First-principles data

Task: estimate the r2SCAN result for hexagonal V3MnS8 (space group P63mc, no. 186) (at 300 K).
Answer: cubic anharmonic force as a percentage of the harmonic force at classical thermal displacements 18, four-phonon scattering as a percentage of all scattering of heat-carrying phonons 5 and wave-like tunneling share of κ_L in percent 6